Computed values

The reaction H2O → OH* + H* (dissociative adsorption) on pristine α-quartz SiO$_{2}$(0001) reconstructed to close the surface with siloxane bridges (1.44 nm² supercell) was studied in HSE06-D3(BJ)//r2SCAN+rVV10 (remark: not checked against measurements), where its ΔE$_{r}$ (separated reactants → product) at the best site found equals -0.62 eV.
Within r2SCAN with a full core hole, an O atom (neighbours Ga at 1.89 Å (which has 4 O), Zn at 1.99 Å (4 O), Zn at 2.02 Å (4 O), Ga at 2.08 Å (5 O)) in a-InGaZnO$_{4}$ model prepared by cooling at 270 K/ps (sample 8, generated by quenching, no defect introduced, smeared by 1 eV, energy axis anchored to the peak position measured for ZnO) (remark: not checked against measurements; a learned potential made the glass) is found to have a σ$_{peak}$ (O K-edge absorption, 1st of 3 peaks) of 1.25 Mb, an O K-edge absorption cross section at the 2nd of 3 peaks of 0.78 Mb and an O K-edge XANES peak cross-section (peak 3 of 3) of 0.62 Mb.
An O atom (bonded to 3 In and 1 Ga at 1.99 to 2.20 Å) in a-In-Ga-O (cation ratio In:Ga = 3:1) (undefected host, quenched structure no. 8) was studied in r2SCAN (remark: such values missed their lab check; a learned potential made the glass), where its ¹⁷O C_Q equals 2.81 MHz and its asymmetry η$_{Q}$ of the quadrupole coupling tensor equals 0.62.
Within PBE0-D3(BJ)//ωB97X-D3(BJ), the gas-phase protolysis MoCp2Cl2 + HCOOH → Mo(HCOO)CpCl2 + CpH (remark: the same calculation in ωB97M-V missed its lab check on activation energies) is found to have an activation enthalpy at 298 K relative to the separated reactants on the triplet surface of 101.9 kJ/mol.
A Zn atom (bonded to 5 O at 2.02 to 2.29 Å) in a-In-Zn-O (cation ratio In:Zn = 1:5) (undefected host, quenched structure no. 3) was studied in HSE06 on r2SCAN geometries (remark: such values missed their lab check; a learned potential made the glass), where its C_Q(⁶⁷Zn) equals 9.9 MHz.
the gas-phase dissociative ionization e⁻ + SbMe2(NiPr2) → SbMe2 + NiPr2⁺ (rearranged) + 2 e⁻ was studied in PBE0-D3(BJ)//ωB97X-D3(BJ) (remark: not checked against measurements), where its thermochemical threshold at 0 K equals 6.73 eV.
Si$_{2}$H$_{6}$ decomposition (Si$_{2}$H$_{6}$* → 2 SiH$_{3}$*) on Si-terminated tetragonal WSi$_{2}$(112) predosed with 8.0 Cl per nm² (surface cell area 1.24 nm²) was studied in optB88-vdW//rev-vdW-DF2 (remark: the same calculation in rev-vdW-DF2 missed its lab check on clean surfaces' barriers; the layer has a lower arrangement that the search missed; the surface itself rearranges; may include a further rebuilding of the surface; no saddle, and the path may rise further), where its energy of the highest point on the proposed path relative to the gas-phase reactant equals 2.52 eV.
Within PW6B95-D3(BJ)//ωB97X-D3(BJ), the product complex of the gas-phase abstraction Ni(tmeda)Cl2 + Cl → Ni(CH3N(CH2)CH2CH2N(CH3)CH3)Cl2 + HCl (doublet; tmeda: tetramethylethylenediamine) (remark: not checked against measurements; spin-contaminated) is found to have a H − H(separated reactants) at 298 K of -129.1 kJ/mol.
Within rev-vdW-DF2//r2SCAN+rVV10, the etch step (*Si)2(*SiH)SiBr + Br2(g) → (*Si)2SiBr2 + *SiHBr (Br2 breaking the Si-Si dimer bond) on hydrogen-passivated Si(100)-2×1 surface with one hydrogen atom on each dimer atom (1.18 nm² surface cell) (remark: r2SCAN+rVV10 missed its lab check on barriers; a lower path may exist; for an etchant aimed at that atom, though a free one may go elsewhere) is found to have an intrinsic activation barrier (referenced to the adsorbed reactants) of 0.37 eV, an E(TS) − E(separated reactants) of -0.06 eV and an overall barrier height (largest energy of any state relative to any preceding state) of 0.37 eV.
Within r2SCAN on HSE06 geometries, Mg on the Si site in zinc-blende silicon carbide (3C polytype, charge +1, spin 3/2, about Td symmetry, nucleus: Si with 4 C at 1.86 to 1.89 Å, 1.86 Å from the atom with the most spin, mean of 12 alike) is found to have a Voronoi atomic spin population ρ of 0.002 electrons.
The band of the umbrella of GeH3 bonded to Ir (one mode per cell) at the reacting site after the step GeH4 → GeH3* + H* on bare Ir(111) (1.0 nm² cell) was studied in r2SCAN+rVV10 (remark: such values missed their lab check in r2SCAN+rVV10; the product may have lower forms), where its vibrational frequency in the harmonic approximation equals 782 1/cm and its harmonic frequency of the deuterated isotopologue (D replacing H) equals 559 1/cm.
Mg diffusion along the coincidence interface of Cu(111) with Ti(0001) (4:3 coincidence cell, rotation angle 30°, Ti strained by -0.6% and -0.6%) was studied in PBEsol (remark: the same calculation in r2SCAN missed its lab check; an idealized interface), where its relative energy of substitutional Mg, referenced to the most stable Mg state there equals 0.00 eV, its E(Mg_Cu + V_Cu pair) − E(most stable Mg state there) equals 0.55 eV and its Mg interstitial(cy) energy relative to the Mg ground-state configuration there equals 0.93 eV.
Within HSE06, Zr on Y's site next to interstitial O in cubic Y2O3 (Ia-3) (in its lowest form at each charge) (remark: the supercell may bias an open shell's anisotropy; unreliable, as a carrier is only weakly bound; not checked against measurements) is found to have a shift of the defect formation energy on -1.5% hydrostatic volume change, q = -2, Fermi level pinned at the valence band maximum of 65 meV, a shift of the defect formation energy on +1.5% hydrostatic volume change, q = -2, Fermi level pinned at the valence band maximum of -68 meV, a ΔE$_{f}$ at -2% biaxial strain in the (001) plane, lowest-energy defect orientation, q = -2, E$_{F}$ = E$_{VBM}$ of 53 meV, a ΔE$_{f}$ at +2% biaxial strain in the (001) plane, lowest-energy defect orientation, q = -2, E$_{F}$ = E$_{VBM}$ of -178 meV, a change in defect formation energy at -1% strain under uniaxial stress along [110] for charge state -2, most favorable orientation, Fermi level at the VBM of -23 meV and a change in defect formation energy at +1% strain under uniaxial stress along [110] for charge state -2, most favorable orientation, Fermi level at the VBM of -59 meV.
The reaction S-S + CH3OH → S-OCH3 + H-S of one molecule with one S-S bond in GeS$_{2}$ glass (bond with the minimum transition-state energy among those sampled) was studied in PBE0-D3(BJ) on r2SCAN+rVV10 geometries (remark: barely checked against measurements; a learned potential made the glass; probably about 0.2 eV too low, to judge by coupled cluster on molecules; a higher saddle may lie on the way), where its activation energy relative to the molecule's lowest-energy state next to the bond equals 2.46 eV.
Within r2SCAN, a single B atom inserted into amorphous Ti$_{60}$Ni$_{40}$ (in one cell, at the most stable site, with nearby atoms Ni 2.17, Ti 2.33, Ti 2.34, Ti 2.38, Ti 2.43, Ti 2.43, Ti 2.43, Ti 2.47, Ti 2.97 Å away) (remark: a most stable site has a host atom moved to another place, and a lower one may have been missed; a learned potential made the glass) is found to have a Bader charge on B of -1.90 e, a rough estimate of the partial volume of boron of 1.5 Å³, a difference in total cell moment, with added B minus host alone of -0.55 μB and a largest displacement of any host atom (here Ni) of 4.21 Å.
Within r2SCAN-D4//ωB97X-D3(BJ), the reactant complex of the gas-phase abstraction Co(Me-amd)2 + CH3 → Co(CH3NC(CH3)NCH2)(Me-amd) + CH4 (triplet; Me-amd: N,N'-dimethylacetamidinate) (remark: not checked against measurements) is found to have a H − H(separated reactants) at 298 K of -111.8 kJ/mol.
Zr migration by the vacancy mechanism in Ta (Im-3m) (path: the lowest for long-range travel, on Ta's site, paired with a vacancy of Ta) was studied in RPBE (remark: the same calculation in PBEsol missed its lab check), where its pressure derivative of the migration barrier, dE_m/dP equals 0.7 Å³, its biaxial strain sensitivity of the activation energy for migration, (110) plane, tension positive, signed minimum over orientations equals -29 meV/%, its biaxial strain sensitivity of the activation energy for migration, (110) plane, tension positive, signed maximum over orientations equals 29 meV/%, its (∂E$_{m}$/∂ε)_min over orientations, uniaxial stress along [100], tension positive equals -7 meV/% and its (∂E$_{m}$/∂ε)_max over orientations, uniaxial stress along [100], tension positive equals 9 meV/%.
Within r2SCAN molecular dynamics, one impact of a neutral 35 eV Ar atom on pristine tungsten (110) surface (impinging along the normal, 0.1 Å off the middle of the widest gap between top atoms, lateral distances 1.57 Å and 1.73 Å to two W atoms at the top, 0 K slab) (remark: not checked against measurements; a longer run might end differently; one trajectory, not a mean) is found to have a final count N$_{broken}$ of broken slab bonds of 0.00.
Within PBE0-D3(BJ)/SMD//B3LYP-D4, Ta–O bond scission in aqueous TaO(OH)$_{2}$-OTaO(OH)$_{2}$, a molecular model of Ta$_{2}$O$_{5}$, by H2O with the aid of NH$_{3}$ (reactants plus 3 explicit H2O, etchant conc. 1 M, hydrolysis route) (remark: this method missed its lab check; rough, as its top isn't a saddle; the metal has fewer neighbors than in many solids, so may react far more easily than its film; the metal may hold too few waters; ωB97M-V's barriers on metals are below measured ones; forms with a further bridge, which can be much lower, were left out) is found to have a Gibbs energy of activation at 25 °C taken as the largest increase from the reactants or any preceding minimum of 59.4 kJ/mol and a log10 of the Eyring rate constant per bond (s⁻¹) at 25 °C and 1 M etchant of 2.4.
a shorted metal-ferroelectric-metal structure of Pca2_1 Hf$_{0.5}$Zr$_{0.5}$O$_{2}$(001) with V-terminated VN(111) as top and bottom electrodes (8 cation planes thick, ordered alloy, rock-salt VN strained to fit the film, abrupt single-domain model, polarization counted from cubic fluorite, polarized from bottom to top, with one O moved from the film's outermost layer into the electrode at the top interface, one per 79 Å², neutral cell, planes counted from the interface that the polarization points away from) was studied in r2SCAN+rVV10 (remark: not checked against measurements; an electrode reconstructed; the vacancy moved or changed its form; the defect may be spread over several sites), where its Bader charge averaged over the cations in cation plane 7 equals 2.66 e and its Bader charge averaged over the cations in cation plane 8 equals 2.18 e.
An O atom (bonded to 1 In and 2 Ga; 2.76 Å from the defect) at an O vacancy (charge 0; the missing O was bonded to 3 Ga; nearest metals Ga at 1.4 Å, Ga at 1.7 Å, Ga at 2.8 Å, Ga at 3.1 Å and Ga at 3.3 Å) in a-In-Ga-O (cation ratio In:Ga = 1:5) was studied in HSE06 on r2SCAN geometries (remark: such values missed their lab check; a learned potential made the glass; includes a lasting rearrangement of the glass), where its ¹⁷O C_Q equals 6.35 MHz.
Within HSE06 ΔSCF on r2SCAN+rVV10 geometries, a surface Hf atom (bonded to 6 O, and to F of the adsorbate; 1.8 Å below the adsorbate-free surface's top heavy atom) beside intact adsorbed TiF4 on a-HfO$_{2}$ (6.7 OH/nm²) (surface concentration Γ = 0.84 nm⁻²) (remark: its lab check passed, but had no case like this; one small patch, and a learned potential made the glass; partly dissociated, with a bond stretched by over 18%; its calibration, in a metal, may not carry over; a bond of the surface opens; less sure for a transition metal in a compound) is found to have a Hf 4f7/2 BE (vs. E$_{vac}$ of the adsorbate-free surface, one-point calibration to experiment) of 21.24 eV.
The reaction Se-Se + H2 → Se-H + H-Se of one molecule with one Se-Se bond in GeSe$_{2}$ glass (one 2.35 Å bond taken as representative, with the attacked Se bonded to 1 Se and 1 Ge and the leaving Se bonded to 1 Se and 1 Ge at an angle of 94° to the bond) was studied in r2SCAN on r2SCAN+rVV10 geometries (remark: the same calculation in r2SCAN+rVV10 missed its lab check on reaction energies; a learned potential made the glass), where its reaction energy relative to the gas-phase molecule and the pristine glass (negative = exothermic) equals -0.02 eV.
Tc on the Ge site in rutile germania (No. 136) (charge -1, spin 1, about D2h symmetry, nucleus: Tc with 6 O at 2.00 to 2.01 Å, part of the defect and with the most spin) was studied in HSE06 (remark: not checked against measurements), where its eQV_zz/h for the technetium-99 nucleus equals -52.4 MHz and its asymmetry of the EFG tensor equals 0.08.